Formula	Symmetry	System	Theory	Remark	Result	measured
SnGeSiO6	P2	-	HSE06@PBE	-	computed lowest direct bandgap 4.557 eV	-
Zr5Te2Se2	C2/m	(100) in-plane biaxial strain of -1%	MACE-MPA-0 (machine-learned potential)	-	atomic volume 23.6 Å³ per atom	-
ZrTiSi4	F222	+1.5% shear strain between [100] and [010]	DFT (PBEsol)	-	DOS within ~0.2 eV of EF 0.350 states/eV per atom; energy difference ΔE with respect to the unstrained lattice 1.097 meV atom⁻¹; shearing stress 1.561 GPa	-
Ge8S2Se5Te	Pm	under uniaxial strain of -1% in the [100] direction	DFT (r2SCAN)	-	hole conductivity effective mass (directional harmonic mean) 0.459 m_0	-
Cd3BN3	P4/mmm	under uniaxial strain of +2% in the [100] direction	DFT (r2SCAN)	-	atomic volume 13.5 Å³ per atom	-
α-quartz GeO2	P3121	-	SevenNet-l3i5 (machine-learned potential)	-	ΔE (vs. P3221 phase) -0.01 meV atom⁻¹	-
Ga4AsP3	P-43m	-	revPBE+D3	-	atomic volume 21.5 Å³ per atom	-
antiperovskite Mn4N	Pm-3m	-	DFT (PBE)	doubtful	heat of formation -0.20 eV/atom	formation enthalpy -126.8 kJ/mol (298 K)
TiIn	P4/mmm	+1.5% uniaxial strain along [100], other dimensions held	DFT (PBEsol)	-	mean distance to the closest neighbouring atom 2.958 Å; min. In–1NN distance 2.958 Å; d_max from In to its first coordination shell 3.002 Å	-
Co3Ni2Si10	I4/mmm	biaxially strained by -2.4% in the (110) plane, cell otherwise fixed	DFT (PBE)	-	DOS within ~0.4 eV of EF 0.205 states/eV per atom; energy difference ΔE with respect to the unstrained lattice 18.74 meV atom⁻¹; mean in-plane normal stress in the tension-positive convention -10.14 GPa	-
RbScO2	P63/mmc	(0001) in-plane biaxial strain of -1.5%	PET-MAD-S 1.6 (machine-learned potential)	-	energy difference ΔE with respect to the unstrained lattice 5.735 meV atom⁻¹; mean in-plane normal stress in the tension-positive convention -4.286 GPa	-
Ti3VC2N2	Cm	-	PW91	-	atomic volume 9.7 Å³ per atom	-